Simulation summary

formula  space group  system  theory  remark  result
vacant Si site near the boundary between Si2N2O and a Si(001) substrate  -  depth 0.9 Å in Si (interface 1), 2 N + 2 Si coordination  HSE  one site in one model; the carrier is trapped on other atoms nearby; its rebonding leaves an atom further out short of a bond; this method missed its lab check  isotropic Si-29 hyperfine coupling of the atom with the most spin (charge state +1) -236.8 MHz
titanium trialuminide  I4/mmm  unsupported (101) film with a thickness of 1.13 nm, made, D0₂₂ structure, 13 atomic layers, Al-terminated on both faces with the cut 0.87 Å above the next Al layer  r²SCAN  this method missed its lab check on elements' work functions  work function 4.07 eV